Simulation summary

When Ag$_6$MgSr$_{12}$ (space group Im$\bar{3}$, #204) is calculated with r²SCAN, the log moment slope with log volume is -1.53 and the hydrostatic bulk modulus is 18.8 GPa.

When Pd$_8$Fe$_2$Te (space group C2/m, #12) is calculated with r²SCAN, the log moment slope with log volume is 0.32 and the hydrostatic bulk modulus is 155 GPa.

We ran r²SCAN on Fe2Rh4InGa (space group P4/mmm) and found that its log moment slope with log volume is 0.42 and its hydrostatic bulk modulus is 202 GPa.

When Ni5Pd4 (space group I4/mmm) is calculated with r²SCAN, the log moment slope with log volume is 0.69 and the hydrostatic bulk modulus is 193 GPa.

We ran r²SCAN on Ti3TaMn2 (space group P4/mmm) and found that its log moment slope with log volume is 9.07 and its hydrostatic bulk modulus is 122 GPa.

When Cu$_4$TiSc (space group P4/mmm, #123) is calculated with r²SCAN, the log moment slope with log volume is 1.08 and the hydrostatic bulk modulus is 131 GPa.

We ran r²SCAN on LaSr (space group P4/nmm, #129) and found that its log moment slope with log volume is 1.57 and its hydrostatic bulk modulus is 16.1 GPa.

When Ti2MnCoRh2Ga2 (space group P-4m2) is calculated with r²SCAN, the log moment slope with log volume is 1.05 and the hydrostatic bulk modulus is 164 GPa.

We ran r²SCAN on Ba5Pt (space group Cm) and found that its log moment slope with log volume is -0.16 and its hydrostatic bulk modulus is 11.0 GPa.

When La2CoPd3As4 (space group P-4m2) is calculated with r²SCAN, the log moment slope with log volume is 0.64 and the hydrostatic bulk modulus is 112 GPa.

When Mn6AlGe (space group Pm-3) is calculated with r²SCAN, the log moment slope with log volume is 0.92 and the hydrostatic bulk modulus is 73.5 GPa.

When Zr2MnIr3 (space group R-3m) is calculated with r²SCAN, the log moment slope with log volume is 1.00 and the hydrostatic bulk modulus is 220 GPa.

When TaTiSb (space group I4/mmm, #139) is calculated with r²SCAN, the log moment slope with log volume is 8.41 and the hydrostatic bulk modulus is 117 GPa.

When AgGeF$_6$ (space group P$\bar{1}$, #2) is calculated with r²SCAN, the log moment slope with log volume is -0.03 and the hydrostatic bulk modulus is 27.4 GPa.

We ran r²SCAN on Ni$_6$Ce$_3$Si$_2$ (space group Im$\bar{3}$m, #229) and found that its log moment slope with log volume is 0.70 and its hydrostatic bulk modulus is 107 GPa.

When Co$_7$Cr (space group P$\bar{6}$m2, #187) is calculated with r²SCAN, the log moment slope with log volume is 0.95 and the hydrostatic bulk modulus is 200 GPa.